DFT results

compound; space group; theory; remark; result
rhombohedral BaBiO3; R-3; r2SCAN meta-GGA; -; "Bader partial charge averaged over Ba sites 1.59 e; Bader partial charge averaged over Bi sites 2.15 e; Bader partial charge averaged over O sites -1.25 e"
monoclinic Ba2Cu2Te5Th; C2/m; r²SCAN+rVV10; -; "thorium 5f band centre (filled states only, valence band top at zero) -1.67 eV; per-atom electron population of the occupied Te(5s) states 1.8; tellurium 5s band centre (filled states only, valence band top at zero) -10.92 eV; per-atom electron population of the occupied Te(5p) states 4.9; tellurium 5p band centre (filled states only, valence band top at zero) -2.55 eV"
hexagonal InPd5; P-62m; r2SCAN meta-GGA; metallic, and in good metals electrons carry most of the heat; "electronic thermal conductivity from the Wiedemann–Franz law at 300 K 81 W m⁻¹ K⁻¹; Pugh's ratio B/G 3.59; longitudinal sound velocity 4.49 km/s; shear sound velocity 2.02 km/s; average sound velocity 2.28 km/s; TD 272 K; minimal lattice thermal conductivity (k_min) 0.76 W m⁻¹ K⁻¹"
orthorhombic Co3Y2; Cmce; r2SCAN meta-GGA; -; bulk modulus B 90 GPa
rhombohedral InSbSeSn; R3m; r²SCAN+rVV10; -; "indium electric field gradient (Vzz) 3.84 ×10²¹ V/m²; asymmetry parameter η of the In EFG tensor 0.00; In NQCC (absolute value) 71.6 MHz; In NQR frequency ν_NQR (highest line) 11.9 MHz; tin electric field gradient (Vzz) -18.7 ×10²¹ V/m²; asymmetry parameter η of the Sn EFG tensor 0.00"
monoclinic O12P4RbSm; C2/c; r2SCAN meta-GGA; -; "stiffness matrix element C44 36.0 GPa; stiffness matrix element C55 29.5 GPa; stiffness matrix element C66 25.0 GPa; stiffness matrix element C15 0.0 GPa; stiffness matrix element C25 4.7 GPa; stiffness matrix element C35 1.0 GPa"
monoclinic GeO3Sr; P2_1/c; r2SCAN meta-GGA; -; "Bader partial charge averaged over Sr sites 1.66 e; Bader partial charge averaged over Ge sites 2.38 e; Bader partial charge averaged over O sites -1.35 e"
tetragonal GeNa2NpO6; P4_2/m; r²SCAN shifted to the HSE06 gap; -; "refractive index n (λ → ∞) 1.78; electronic contribution to the dielectric constant 3.18; optical constant n at 589 nm 1.81; double refraction at long wavelengths 0.067; birefringence (λ = 589 nm) 0.064; Abbe no. 38"
orthorhombic GdITe; Pmmn; HSE06 hybrid DFT; -; "calculated direct band gap 2.15 eV; calculated band-gap energy (incl. SOC) 1.88 eV"
hexagonal BaLa3S4; P6_3/mmc; r²SCAN+rVV10; metallic, and in good metals electrons carry most of the heat; "Pugh's ratio B/G 1.94; longitudinal sound velocity 4.87 km/s; shear sound velocity 2.69 km/s; average sound velocity 3.00 km/s; TD 299 K; minimal lattice thermal conductivity (k_min) 0.64 W m⁻¹ K⁻¹"
tetragonal AlGaMn2Rh4; P4/mmm; r2SCAN meta-GGA; -; density of states at the Fermi level 0.47 per eV per atom
Ca3Sc2TaN6; C2/m; r2SCAN meta-GGA; -; "reflectance at 450 nm 30 %; reflectance at 550 nm 27 %; reflectance at 633 nm 24 %; reflectance at 650 nm 23 %"